oxygen interstitial defect in a-Ga-Zn-O, Ga/Zn = 1/1, EF = E_CBM, μ = ½E(O2) by HSE06 hybrid DFT (remark: a learned potential made the glass; not checked against measurements, and a related check on crystals missed) -> SD of E_form over sites (charge state 0) 0.18 eV, SD of E_form over sites (charge state -2) 0.44 eV
H at an interstitial site in amorphous In-Mg-Zn oxide (In:Mg:Zn = 3:1:2 at. ratio), EF = E_CBM, μ = ½E(H2) by HISS (remark: a learned potential made the glass; not checked against measurements) -> SD of E_form over sites (charge state +1) 0.29 eV, std. dev. of ΔEf among defect sites (charge state -1, only hydride sites kept at -1) 0.33 eV